Calculated properties

## diffusion of Ga within the plane of the Σ3 (111)/[1-10] symmetric tilt GB of FCC Cu
DFT (PBEsol) results
remark: the same calculation in r2SCAN missed its lab check
Q along [1-10] (formation + migration): 1.95 eV
Q along [11-2] (formation + migration): 1.95 eV
change in diffusion activation energy from bulk to boundary (direction of lowest activation energy): -0.02 eV
activation energy in the easiest direction minus the bulk value, plus the segregation energy: -0.02 eV

## P diffusion along the (11-23)[1-100] symmetric tilt grain boundary in hcp Ru
DFT (r2SCAN) results
remark: this method missed its lab check
Q along [1-100] (formation + migration): 0.95 eV
Q along [11-2-2] (formation + migration): 1.94 eV
change in diffusion activation energy from bulk to boundary (direction of lowest activation energy): -2.67 eV
activation energy in the easiest direction minus the bulk value, plus the segregation energy: -4.38 eV

## GB diffusion of Br in the Σ5 (310)[001] symmetric tilt GB of fcc Rh
RPBE results
remark: the same calculation in r2SCAN missed its lab check
Q along [001] (formation + migration): 1.56 eV
Q along [1-30] (formation + migration): 1.49 eV
change in diffusion activation energy from bulk to boundary (direction of lowest activation energy): -1.23 eV
activation energy in the easiest direction minus the bulk value, plus the segregation energy: -2.60 eV